Simulation summary

| crystal | symmetry | system | method | calculated band gap [eV] |
|---|---|---|---|---|
| Cd$_2$OSe(110) surface | I$\bar{4}$2d | 7.9 Å thick layer | r²SCAN+D4 | 1.15 |
| ZrSn$_2$S$_5$Se | Cm | 2D slab, 1 monolayer | HISS | 1.77 |
| Ba4SrAu | P21/m | - | GGA-PBEsol | 0.00 |
| Ti$_2$RhPtCu$_2$Al$_2$ | P$\bar{4}$m2 | - | HISS+SOC | 0.00 |